Crystal & Symmetry & Case & Functional & Surface energy [J/m2] \\
\hline
Ag₂SiSe₃ & Cmc2₁ & (100) surface, 6.0 Å film & SevenNet-l3i5 (machine-learned potential) & 0.07 \\